PBEsol predicts that the (101̄0) ZrTaAlC surface (No. 186) (8.2 Å film) has a work function φ of 4.03 eV.
PBEsol predicts that FeIr₂ (No. 11) has a D(E) averaged from about 0.4 eV below to about 0.4 eV above E_F of 1.081 states/eV per atom and a largest local spin magnetic moment μ_spin of 2.241 μ_B.
PBEsol gives Hg₂Zn₄S₂TeSe₃ (No. 8) a Se–neighbour distance averaged over the 4 closest atoms of 2.546 Å and a Te–neighbour distance averaged over the 4 closest atoms of 2.626 Å.
HSE06 gives a neutral Ra vacancy in RaThN2 (P63/mmc) (32-atom cell) a computed widest band gap in the vicinity of the Fermi level of 1.011 eV, a computed HOMO-LUMO gap of 0.000 eV, a M_tot per cell of 2 μ_B and a largest local spin magnetic moment μ_spin of 0.133 μ_B.
PBEsol gives the (100) surface of MgZnO2 (Pmmn) (4.5 Å film) a work function φ of 4.41 eV.
r2SCAN+rVV10 predicts that CoAg₂Al₂ (No. 107) has a D(E) averaged from about 0.4 eV below to about 0.4 eV above E_F of 0.375 states/eV per atom, a spin polarization near the Fermi level of -21.28 % and a largest local spin magnetic moment μ_spin of 1.232 μ_B.
HSEsol gives the (111) CuSn₂ surface (No. 225) (18.5 Å film) a D(E) averaged from about 0.2 eV below to about 0.2 eV above E_F of 0.376 states/eV per atom.
LDA gives Ag₂HfP₂ (No. 12) (remark: doubtful: the average over energy may be far from the value at the Fermi level itself, and can even change the other way) a D(E) averaged from about 0.4 eV below to about 0.4 eV above E_F of 0.174 states/eV per atom.
PBEsol predicts that CaMnAsH (No. 129) (remark: without LO-TO splitting) has an ω_max(Γ) of 1025 cm-1.
Stillinger-Weber (force field) gives Hg2SeTe (P-4m2) a volume of 30.8 A^3/atom.
PBEsol predicts that the (112̄0) V₄AuAsN₂ surface (No. 187) (4.5 Å film) has a D(E) averaged from about 0.2 eV below to about 0.2 eV above E_F of 0.893 states/eV per atom.
HSE06 gives Rb5AgAs2 (R-3m) a computed widest band gap in the vicinity of the Fermi level of 1.080 eV and a computed HOMO-LUMO gap of 1.080 eV.
PBEsol predicts that Sr₂RuCuO₆ (No. 146) has a magnetic moment of 0.10 μ_B/atom.
PBEsol predicts that Cs₂PdTe₂ (No. 55) has a hole effective mass m_h* harmonically averaged over directions of 1.679 m0, a Hill-averaged shear modulus G_H of 6.44 GPa, an isotropic Young's modulus in the Voigt–Reuss–Hill (VRH) scheme of 17.66 GPa, a ν_VRH of 0.372, a longitudinal wave speed c_L in a polycrystal of 2.353 km s⁻¹ and an aggregate shear-wave velocity V_S of 1.063 km s⁻¹.
MACE-MPA-0 (machine-learned potential) predicts that Zn substituting for Au in RbKAuAs (Ama2) (1 in 8) (remark: doubtful: it relaxed to a cell whose proportions differ from the given one's by over 8%) has a ΔE_sub of 0.50 eV.
PBEsol gives substitutional gallium on the boron site (Ga_B) in Mg₂BeRh₅B₂ (No. 127) (1 in 8) a lattice parameter along the a axis of 9.173 Å, a lattice parameter c of 2.889 Å, a doped-site bond distance d_avg, averaged over the 6 nearest neighbours of 2.346 Å and a relative change in volume per atom of 2.654 %.
PBEsol+DMFT predicts that V₃CrSe₈ (No. 166) has a highest long-lived on-site d-electron moment in the paramagnetic (PM) phase of 2.765 μ_B and a maximum instantaneous local moment of a d shell of 3.112 μ_B.
PBEsol predicts that a neutral vacancy on the aluminum sublattice (V_Al) (8-fold site) in RhPt₄Al₅ (No. 83) (30-atom cell) has a D(E) averaged from about 0.4 eV below to about 0.4 eV above E_F of 0.428 states/eV per atom.
r2SCAN+SOC predicts that Ge₂Si₃C₅ (No. 1) has a D(E) averaged from about 0.4 eV below to about 0.4 eV above E_F of 0.115 states/eV per atom.
PBEsol+DMFT gives the (11-20) surface of TaNb2VN4 (P3m1) (5.8 Å film) a highest long-lived on-site d-electron moment in the paramagnetic (PM) phase of 0.670 μ_B, a maximum instantaneous local moment of a d shell of 1.841 μ_B and a quasiparticle mass renormalization of 1.307.
r2SCAN+D3(BJ) predicts that the (110) Mg₂V₂O₇ surface (No. 12) (10.1 Å film) has an ionization energy of 7.86 eV.
SevenNet-0 (machine-learned potential) predicts that a neutral Cr vacancy in Mo2CrPtN (P4/mmm) (30-atom cell, from the pure elements) has an energy of formation of 0.06 eV.
SevenNet-0 (machine-learned potential) predicts that a neutral vacancy on the tantalum sublattice (V_Ta) (site 1 of 3) in Ta₅CN₄ (No. 187) (40-atom cell, from the pure elements) has an energy of formation of 2.09 eV.
HSE06 gives VPt₄ (No. 87) (remark: doubtful: it includes the strain energy of another functional's geometry) a ΔH_f of -0.42 eV atom⁻¹.